{"compound": "orthorhombic C4H4AgF4N2NbO", "space_group": "#64", "method": "r2SCAN+rVV10 shifted to the HSE06 gap", "onset of direct absorption at 1 per μm [eV]": 3.92, "calculated onset above band gap [eV]": 1.15, "onset of direct absorption at 10 per μm [eV]": 4.73, "direct absorption at 589 nm [per μm]": 0.00, "efficiency of an ideal solar cell 0.5 μm thick by direct absorption [%]": 2.7}
{"compound": "triclinic C9H16B10O", "space_group": "#2", "method": "r2SCAN+rVV10 shifted to the HSE06 gap", "onset of direct absorption at 1 per μm [eV]": 4.77, "calculated onset above band gap [eV]": 0.01, "onset of direct absorption at 10 per μm [eV]": 4.77, "direct absorption at 589 nm [per μm]": 0.00, "efficiency of an ideal solar cell 0.5 μm thick by direct absorption [%]": 0.0}